DFT results

Task: estimate the r2SCAN+rVV10 result for lithium silver oxide (LiAg2O4) [P2/m].
Answer: density 5.87 g/cc, energy above the convex hull of competing phases 207 meV per atom, energy of cohesion 3.15 eV per atom and total density of states (TDOS) at E_F 0.29 per eV per atom

Task: estimate the r2SCAN+D4 result for H2S2 [P2_1].
Answer: density 1.69 g/cc and energy above the convex hull of competing phases 60 meV per atom

Task: estimate the r2SCAN result for Na3CaCoFe3O8 [P-4].
Answer: density 3.59 g/cc, energy above the convex hull of competing phases 58 meV per atom and energy of cohesion 4.77 eV per atom

Task: estimate the PBE result for lutetium iron germanide (LuFe4Ge2) [Pnnm].
Answer: density 9.08 g/cc, energy above the convex hull of competing phases -16 meV per atom, energy of cohesion 4.78 eV per atom and total density of states (TDOS) at E_F 0.76 per eV per atom

Q: What does r2SCAN give for radium iron tungsten oxide (Ra2FeWO6) [I4/mmm]?
A: The density is 9.24 g/cc, the energy above the convex hull of competing phases is 34 meV per atom and the energy of cohesion is 5.82 eV per atom.

Task: estimate the r2SCAN result for vanadium osmium beryllium silicide (V5OsBeSi) [Pmm2].
Answer: density 8.03 g/cc, energy above the convex hull of competing phases 77 meV per atom, energy of cohesion 5.39 eV per atom and total density of states (TDOS) at E_F 0.89 per eV per atom

Task: estimate the r2SCAN+U result for V2BO4 [Fd-3m].
Answer: density 4.97 g/cc and total density of states (TDOS) at E_F 0.05 per eV per atom

Q: What does r2SCAN give for the Co-Al compound Co3Al [Fm-3m]?
A: The density is 7.48 g/cc, the energy above the convex hull of competing phases is 43 meV per atom, the energy of cohesion is 4.67 eV per atom and the total density of states (TDOS) at E_F is 0.71 per eV per atom.